Computed values

r2SCAN predicts that BiMg3Rh (Pmma, No. 51) has a states at Fermi level with spin-orbit coupling of 0.27 per eV per atom.
r2SCAN gives antimony-121 Mössbauer spectra of Li2Sb (P-62c, No. 190) a mean isomer shift against InSb of 0.49 mm/s.
HSE06 gives NaBiCl4 (C2/c) a calculated band gap of 4.82 eV.
r²SCAN+U gives Cr2MgO10P2 (P-1, No. 2) a hole mass (at 3° from c) of 0.99 m_e, a hole mass (at 4° from the normal to the bc plane) of 12 m_e and a hole mass (at 7° from the normal to the ac plane) of 22 m_e.